Calculated properties

[HSE06-D3(BJ)//r2SCAN+rVV10] (101) surface of α-cristobalite SiO2 with a single-silanol density of 4.9 nm⁻², etch step (*O)Si(CH3)3 + HF(g) + H2O(g) → *OH + H2O(g) + SiF(CH3)3(g) (HF breaking the last Si-O back bond, with H2O as the proton's relay), simulation cell of 1.63 nm² (remark: r2SCAN+rVV10 missed its lab check on barriers): activation energy E_a with respect to the adsorbed reactant state = 1.66 eV, E_TS (relative to separated reactants) = 0.29 eV, E_a,rev (from adsorbed products) = 1.48 eV
[ωB97M-V//r2SCAN+rVV10 with a CCSD(T) cluster correction] β-Si3N4(0001) substrate with reactive-site densities of 6.0 OH/nm² and 6.0 NH/nm², reaction O-H* + ZnEt2 → O-ZnEt* + C2H6 (first ligand exchange), A = 1.50 nm² per surface cell (remark: r2SCAN+rVV10 missed its lab check on barriers): energy barrier measured from the adsorbed state = 0.93 eV, TS energy vs. separated reactants = 0.25 eV, E_a,rev (from adsorbed products) = 1.91 eV, overall energy barrier including desorption (largest rise from any state to a later one) = 0.93 eV
[rev-vdW-DF2//r2SCAN+rVV10] (100) silicon with a 2×1 dimer reconstruction and every dimer atom singly Cl-terminated, etch step ClF(g) → Cl (on the site's neighbour Si and a further Si) + F (on the site's own Si), with the surface's Si-Si parted, and Si-Cl formed (the first reaction of ClF near the Si-Si dimer bond of (*Si)2(*SiCl)SiCl), simulation cell of 1.18 nm² (remark: r2SCAN+rVV10 missed its lab check on barriers; a state is metallic, and so sensitive to the k-mesh; another bond may react more easily): activation energy E_a with respect to the adsorbed reactant state = 0.45 eV, E_TS (relative to separated reactants) = 0.23 eV, effective barrier (largest energy rise from an earlier to a later state along the pathway) = 0.45 eV
[HSE06-D3(BJ)//r2SCAN+rVV10] H-terminated Ge(111) (one H per surface Ge atom), etch step (*Ge)GeH3 + HCl(g) → *GeH + GeH3Cl(g) (HCl breaking the last Ge-Ge back bond), simulation cell of 1.25 nm² (remark: r2SCAN+rVV10 missed its lab check on barriers): activation energy E_a with respect to the adsorbed reactant state = 1.61 eV, E_TS (relative to separated reactants) = 1.44 eV, E_a,rev (from adsorbed products) = 1.66 eV, overall energy barrier (largest increase from any state to a subsequent one, including desorption) = 1.61 eV